Calculated properties

formula	space group	case	theory	remark	result
L12 NbIr3	-	-	r²SCAN	-	density of states within about 0.4 eV of the Fermi energy 0.378 states/eV per atom
Hf2SnNbSe8	No. 156	-	r²SCAN	-	density of states within about 0.4 eV of the Fermi energy 0.217 states/eV per atom
PtCu3	No. 221	-	r2SCAN+D3(BJ)-ATM+SOC	-	density of states within about 0.4 eV of the Fermi energy 0.454 states/eV per atom
Ba4Sc4AsP3	I4mm	-	GGA-PBEsol	-	density of states within about 0.4 eV of the Fermi energy 1.050 states/eV per atom; arithmetic mean of the Voigt and Reuss shear moduli 13.44 GPa; E_VRH 34.29 GPa; frequency of the highest optical mode at Γ in the computed cell 315.2 cm⁻¹; mixing energy relative to BaScAs and BaScP in the P4/nmm structure 1.405 meV per atom; Hill-averaged Poisson ratio 0.276
Al3InNPAs2	No. 38	-	r²SCAN	-	density of states within about 0.4 eV of the Fermi energy 0.133 states/eV per atom
C16 RhZr2	-	-	HSE	-	density of states within about 0.4 eV of the Fermi energy 0.835 states/eV per atom
Nb10MnRe	I4/mmm	-	r²SCAN	-	density of states within about 0.4 eV of the Fermi energy 0.922 states/eV per atom; frequency of the highest optical mode at Γ in the computed cell 252.0 cm⁻¹; mixing energy relative to Nb5Mn and Nb5Re in the P4/mmm structure 3.807 meV per atom
Ni3PdIn8	No. 221	-	MS-PBEl	doubtful	density of states within about 0.4 eV of the Fermi energy 0.393 states/eV per atom
InSnSb	No. 216	-	r²SCAN	doubtful	density of states within about 0.4 eV of the Fermi energy 0.493 states/eV per atom
HfTa2Nb3C6	No. 123	-	r2SCAN+D3(BJ)-ATM	-	density of states within about 0.4 eV of the Fermi energy 0.322 states/eV per atom
Ta2ZrN3	No. 46	at the lattice parameters of Ta2NbN3	optB88-vdW	-	density of states within about 0.4 eV of the Fermi energy 0.256 states/eV per atom
Mg3Hf4Zr2N3	No. 2	-	HSE	-	density of states within about 0.4 eV of the Fermi energy 0.398 states/eV per atom